DFT results

r2SCAN meta-GGA predicts that TiSb3P in Pm, #6 (remark: doubtful: the cell and its end members may not have kept one structure) has an energy relative to the composition-weighted average of TiP4 and TiSb4 in their Cmmm forms of 39.42 meV per atom.

HSE06 hybrid DFT gives the (10-10) facet of MnFeSi in P-62m, #189 (16.4 Å film) a net spin moment of 1.83 μB/atom.

DFT (PBEsol) gives Hf3Zr2S9Se in P3m1, #156 a calculated widest DOS gap near the Fermi level E_F of 0.480 eV and a calculated energy gap between occupied and unoccupied states of 0.480 eV.

DFT-LDA predicts that CaSb7Te6 in Cm, #8 (middle pair) (remark: doubtful: it includes the strain energy of another functional's geometry) has a defect pairing energy (negative when pairing is favourable) of 1.894 eV.